{"compound": "Sc2CoIn", "space_group": "Cmmm", "method": "DFT (r2SCAN)", "remark": "doubtful: it relaxed to a cell whose proportions differ from the given one's by over 8%", "total magnetic moment per atom [Bohr magnetons per atom]": 0.2}
{"compound": "VSTe", "space_group": "R-3m", "method": "vdW-DF-cx", "remark": "doubtful", "total magnetic moment per atom [Bohr magnetons per atom]": 0.4}